According to DFT-HSE06, P on O's site in β-Ga2O3 (C2/m) (charge 0, spin 1/2, on the O site with 3 Ga at a mean 1.91 Å, about Cs symmetry, nucleus: P with 3 Ga at 2.20 to 2.28 Å, part of the defect and with the most spin) (remark: this charge is never the stable one; the isotropic part lacks core polarization) has a ³¹P Fermi contact hyperfine constant of 365 MHz and a ³¹P anisotropic hyperfine coupling constant b (A∥ = a + 2b) of 247 MHz.

At the DFT-r2SCAN level, an In atom (bonded to 5 O; 2.21 Å from the defect) at an O vacancy (charge +2; the missing O was bonded to 3 In; nearest metals In at 2.1 Å, In at 2.2 Å, In at 2.2 Å, Zn at 3.0 Å and In at 3.2 Å) in InGaZnO₄ in the amorphous phase (remark: such values missed their lab check, which had only other elements; a learned potential made the glass) shows a C_Q(¹¹⁵In) of -237 MHz and an asymmetry parameter of the nuclear quadrupole interaction of 0.65.

According to r2SCAN-D4//ωB97X-D3(BJ), the gas-phase dissociative electron attachment e⁻ + ZnF(acac) → Zn(acac) + F⁻ (acac: acetylacetonato) (remark: not checked against measurements) has a thermodynamic threshold energy at 0 K of 1.97 eV.

At the transition-state theory on ωB97M(2)//PBE0-D3(BJ) level, the gas-phase reaction SiMe3(NEt2) + NH3 → SiMe2(NH2)(NEt2) + CH4 (remark: not checked against measurements; the barrier from the reactants' complex may be much higher) shows a log10 of the rate per molecule in s⁻¹ at a co-reactant partial pressure of 100 Pa and 200 °C of -22.6, a log10 of the rate per molecule in s⁻¹ at a co-reactant partial pressure of 100 Pa and 300 °C of -18.3 and a log10 of the rate per molecule in s⁻¹ at a co-reactant partial pressure of 100 Pa and 400 °C of -15.3.

At the rev-vdW-DF2 on r2SCAN+rVV10 geometries level, the reaction Si-O + NH3 → Si-NH2 + H-O of one molecule with one Si-O bond in MgSiO₃ glass (lowest found in a search over such bonds) (remark: the same calculation in r2SCAN+rVV10 missed its lab check on reaction energies; a learned potential made the glass; the search is unsure in glasses with a metal; the attacked bond doesn't fully break) shows a reaction energy ΔE referenced to the isolated molecule and the bare glass, negative if favorable of 0.02 eV.

According to HSE06-D3(BJ)//r2SCAN+rVV10, the reaction O-H* + AlMe2(OiPr) → O-AlMe2* + iPrOH (AlMe2(OiPr) = isopropoxodimethylaluminium) at a full inhibitor layer of (dimethylamino)trimethylsilane (bound by SiMe3(NMe2) + H* → SiC3H9* + C2H7N; 2.8 per nm²) on a-SiO₂ (4.1 OH/nm²) (1.45 nm² cell) (remark: not checked against measurements; one patch of a glass that a learned potential made; the slab has a lower form) has a ΔETS (vs. separated reactants) of 0.20 eV, an ETS − EIS, with the adsorbed state as initial state (IS) of 0.90 eV, an energy of the adsorbed products relative to the separated reactants of -0.50 eV and a ΔEr for non-interacting reactants going to non-interacting products of -0.38 eV.

According to HSE06 on r2SCAN geometries, an O atom (of a hydroxyl; neighbours Ga at 1.87 Å (which has 4 O), Ga at 2.22 Å (4 O), In at 2.36 Å (6 O); H at 0.987 Å; 0.99 Å from the defect) at interstitial H (charge -1; as a hydroxyl; nearest metals Ga at 2.4 Å, Ga at 2.5 Å, In at 2.7 Å, In at 2.7 Å and Ga at 2.7 Å) in indium gallium oxide (amorphous, 1 In per 1 Ga) (remark: such values missed their lab check; a learned potential made the glass; metals trap two of the electrons, and in HSE06 such forms are almost never as stable as charge +1; includes a lasting rearrangement of the glass) has a ¹⁷O C_Q of -5.01 MHz and an asymmetry parameter of the nuclear quadrupole interaction of 0.39.

According to DFT-r2SCAN, calcium–silicon divacancy in calcium monosilicide (CaSi) (No. 63) (remark: not checked against measurements; a lower path may exist; uses lower magnetic states in which it wasn't relaxed) has an a-axis migration volume of -0.5 Å3, an effective attempt frequency ν* from the Vineyard formula, a direction of 610 THz and a modulus of the transition state's imaginary vibrational frequency for the jump along the a axis of 3.6 THz.